Calculated properties

[G0W0@ωB97X-D3(BJ)//ωB97X-D3(BJ)] gaseous Mo(CO)4(NMe3), name: tetracarbonyl(trimethylamine)molybdenum (remark: not checked against measurements): binding energy of occupied level 13 (counted from the highest, with levels of like energy grouped) = 17.3 eV, binding energy of occupied level 14 (counted from the highest, with levels of like energy grouped) = 17.5 eV, binding energy of occupied level 15 (counted from the highest, with levels of like energy grouped) = 18.2 eV, binding energy of occupied level 16 (counted from the highest, with levels of like energy grouped) = 18.5 eV, binding energy of occupied level 17 (counted from the highest, with levels of like energy grouped) = 21.0 eV, binding energy of occupied level 18 (counted from the highest, with levels of like energy grouped) = 24.1 eV
[G0W0@ωB97X-D3(BJ)//ωB97X-D3(BJ)] gaseous nBuOH, name: 1-butanol (remark: not checked against measurements): binding energy of occupied level 13 (counted from the highest, with levels of like energy grouped) = 20.8 eV, binding energy of occupied level 14 (counted from the highest, with levels of like energy grouped) = 23.4 eV, binding energy of occupied level 15 (counted from the highest, with levels of like energy grouped) = 25.2 eV, binding energy of occupied level 16 (counted from the highest, with levels of like energy grouped) = 31.8 eV
[G0W0@ωB97X-D3(BJ)//ωB97X-D3(BJ)] gaseous MnCp(CO)(SMe2), name: carbonyl(cyclopentadienyl)(dimethyl sulfide)manganese (remark: not checked against measurements): binding energy of occupied level 13 (counted from the highest, with levels of like energy grouped) = 12.6 eV, binding energy of occupied level 14 (counted from the highest, with levels of like energy grouped) = 12.8 eV, binding energy of occupied level 15 (counted from the highest, with levels of like energy grouped) = 13.4 eV, binding energy of occupied level 16 (counted from the highest, with levels of like energy grouped) = 13.5 eV, binding energy of occupied level 17 (counted from the highest, with levels of like energy grouped) = 13.8 eV, binding energy of occupied level 18 (counted from the highest, with levels of like energy grouped) = 14.0 eV
[G0W0@ωB97X-D3(BJ)//ωB97X-D3(BJ)] gaseous RhCl2(NH2), name: amidodichlororhodium (remark: not checked against measurements; a ground state's spin is unsure): binding energy of occupied level 13 (counted from the highest, with levels of like energy grouped) = 24.5 eV, binding energy of occupied level 14 (counted from the highest, with levels of like energy grouped) = 28.1 eV
[G0W0@ωB97X-D3(BJ)//ωB97X-D3(BJ)] gaseous CHF2O, name: difluoromethoxy radical (remark: not checked against measurements): binding energy of occupied level 13 (counted from the highest, with levels of like energy grouped) = 23.4 eV, binding energy of occupied level 14 (counted from the highest, with levels of like energy grouped) = 32.8 eV, binding energy of occupied level 15 (counted from the highest, with levels of like energy grouped) = 34.4 eV, binding energy of occupied level 16 (counted from the highest, with levels of like energy grouped) = 38.1 eV, binding energy of occupied level 17 (counted from the highest, with levels of like energy grouped) = 40.3 eV
[G0W0@ωB97X-D3(BJ)//ωB97X-D3(BJ)] gaseous IrF2(OH), name: difluoro(hydroxo)iridium (remark: not checked against measurements): binding energy of occupied level 13 (counted from the highest, with levels of like energy grouped) = 16.0 eV, binding energy of occupied level 14 (counted from the highest, with levels of like energy grouped) = 16.5 eV, binding energy of occupied level 15 (counted from the highest, with levels of like energy grouped) = 17.1 eV, binding energy of occupied level 16 (counted from the highest, with levels of like energy grouped) = 17.6 eV, binding energy of occupied level 17 (counted from the highest, with levels of like energy grouped) = 17.9 eV, binding energy of occupied level 18 (counted from the highest, with levels of like energy grouped) = 18.2 eV
[G0W0@ωB97X-D3(BJ)//ωB97X-D3(BJ)] gaseous AsHPh, name: hydrido(phenyl)arsenic (remark: not checked against measurements): binding energy of occupied level 13 (counted from the highest, with levels of like energy grouped) = 18.5 eV, binding energy of occupied level 14 (counted from the highest, with levels of like energy grouped) = 18.8 eV, binding energy of occupied level 15 (counted from the highest, with levels of like energy grouped) = 19.8 eV, binding energy of occupied level 16 (counted from the highest, with levels of like energy grouped) = 20.0 eV, binding energy of occupied level 17 (counted from the highest, with levels of like energy grouped) = 20.4 eV, binding energy of occupied level 18 (counted from the highest, with levels of like energy grouped) = 23.7 eV
[G0W0@ωB97X-D3(BJ)//ωB97X-D3(BJ)] gaseous Mo(CO)4(PMe3), name: tetracarbonyl(trimethylphosphine)molybdenum (remark: not checked against measurements): binding energy of occupied level 13 (counted from the highest, with levels of like energy grouped) = 15.3 eV, binding energy of occupied level 14 (counted from the highest, with levels of like energy grouped) = 15.4 eV, binding energy of occupied level 15 (counted from the highest, with levels of like energy grouped) = 15.4 eV, binding energy of occupied level 16 (counted from the highest, with levels of like energy grouped) = 15.9 eV, binding energy of occupied level 17 (counted from the highest, with levels of like energy grouped) = 17.5 eV, binding energy of occupied level 18 (counted from the highest, with levels of like energy grouped) = 18.1 eV
[G0W0@ωB97X-D3(BJ)//ωB97X-D3(BJ)] gaseous CHF=CH, name: 2-fluorovinyl radical (remark: not checked against measurements): binding energy of occupied level 13 (counted from the highest, with levels of like energy grouped) = 38.1 eV
[G0W0@ωB97X-D3(BJ)//ωB97X-D3(BJ)] gaseous SiMe(NMe2)2, name: bis(dimethylamido)(methyl)silicon (remark: not checked against measurements): binding energy of occupied level 13 (counted from the highest, with levels of like energy grouped) = 15.2 eV, binding energy of occupied level 14 (counted from the highest, with levels of like energy grouped) = 15.5 eV, binding energy of occupied level 15 (counted from the highest, with levels of like energy grouped) = 16.0 eV, binding energy of occupied level 16 (counted from the highest, with levels of like energy grouped) = 17.0 eV, binding energy of occupied level 17 (counted from the highest, with levels of like energy grouped) = 20.1 eV, binding energy of occupied level 18 (counted from the highest, with levels of like energy grouped) = 20.7 eV
[G0W0@ωB97X-D3(BJ)//ωB97X-D3(BJ)] gaseous Fe(OH), name: hydroxoiron (remark: not checked against measurements; a ground state's spin is unsure): binding energy of occupied level 13 (counted from the highest, with levels of like energy grouped) = 29.7 eV
[G0W0@ωB97X-D3(BJ)//ωB97X-D3(BJ)] gaseous IrI4, name: iridium tetraiodide (remark: not checked against measurements): binding energy of occupied level 13 (counted from the highest, with levels of like energy grouped) = 12.4 eV, binding energy of occupied level 14 (counted from the highest, with levels of like energy grouped) = 12.5 eV, binding energy of occupied level 15 (counted from the highest, with levels of like energy grouped) = 12.6 eV, binding energy of occupied level 16 (counted from the highest, with levels of like energy grouped) = 12.7 eV, binding energy of occupied level 17 (counted from the highest, with levels of like energy grouped) = 12.8 eV, binding energy of occupied level 18 (counted from the highest, with levels of like energy grouped) = 13.1 eV
[G0W0@ωB97X-D3(BJ)//ωB97X-D3(BJ)] gaseous ZrCl4(thf), name: tetrachloro(tetrahydrofuran)zirconium (remark: not checked against measurements): binding energy of occupied level 13 (counted from the highest, with levels of like energy grouped) = 14.3 eV, binding energy of occupied level 14 (counted from the highest, with levels of like energy grouped) = 15.4 eV, binding energy of occupied level 15 (counted from the highest, with levels of like energy grouped) = 16.1 eV, binding energy of occupied level 16 (counted from the highest, with levels of like energy grouped) = 16.2 eV, binding energy of occupied level 17 (counted from the highest, with levels of like energy grouped) = 18.2 eV, binding energy of occupied level 18 (counted from the highest, with levels of like energy grouped) = 20.9 eV
[G0W0@ωB97X-D3(BJ)//ωB97X-D3(BJ)] gaseous NbF4(NEtMe), name: (ethylmethylamido)tetrafluoroniobium (remark: not checked against measurements): binding energy of occupied level 13 (counted from the highest, with levels of like energy grouped) = 16.2 eV, binding energy of occupied level 14 (counted from the highest, with levels of like energy grouped) = 16.3 eV, binding energy of occupied level 15 (counted from the highest, with levels of like energy grouped) = 16.4 eV, binding energy of occupied level 16 (counted from the highest, with levels of like energy grouped) = 16.8 eV, binding energy of occupied level 17 (counted from the highest, with levels of like energy grouped) = 17.0 eV, binding energy of occupied level 18 (counted from the highest, with levels of like energy grouped) = 17.4 eV